DFT results

Task: estimate the r2SCAN result for tetragonal CuAg2SbS4 (#121).
Answer: 1D u_rms(Ag) at 0 K 0.058 Å, 1D u_rms(Cu) at 0 K 0.056 Å, 1D u_rms(Sb) at 0 K 0.039 Å and 1D u_rms(S) at 0 K 0.055 Å

Task: estimate the r2SCAN result for olivine-type Ca2SiS4.
Answer: 1D u_rms(Ca) at 0 K 0.055 Å, 1D u_rms(Si) at 0 K 0.049 Å and 1D u_rms(S) at 0 K 0.055 Å

Task: estimate the r2SCAN result for tetragonal AgHf2 (#139).
Answer: 1D u_rms(Hf) at 0 K 0.030 Å and 1D u_rms(Ag) at 0 K 0.042 Å

Task: estimate the r²SCAN+rVV10 result for rhombohedral InBiTe2 (#160).
Answer: 1D u_rms(Bi) at 0 K 0.039 Å, 1D u_rms(In) at 0 K 0.053 Å and 1D u_rms(Te) at 0 K 0.042 Å

Q: What does r²SCAN+rVV10 give for tetragonal SnZn2Te4 (#111)?
A: The 1D u_rms(Zn) at 0 K is 0.051 Å, the 1D u_rms(Sn) at 0 K is 0.040 Å and the 1D u_rms(Te) at 0 K is 0.042 Å.

Q: What does r2SCAN give for half-Heusler SnNiTh?
A: The 1D u_rms(Th) at 0 K is 0.029 Å, the 1D u_rms(Ni) at 0 K is 0.048 Å and the 1D u_rms(Sn) at 0 K is 0.035 Å.

Task: estimate the r²SCAN+U result for triclinic MgFeC2O6 (#2).
Answer: 1D u_rms(Mg) at 0 K 0.051 Å, 1D u_rms(Fe) at 0 K 0.042 Å, 1D u_rms(C) at 0 K 0.049 Å and 1D u_rms(O) at 0 K 0.056 Å

Q: What does r²SCAN+U give for monoclinic VHfO4 (#13)?
A: The 1D u_rms(Hf) at 0 K is 0.027 Å, the 1D u_rms(V) at 0 K is 0.036 Å and the 1D u_rms(O) at 0 K is 0.052 Å.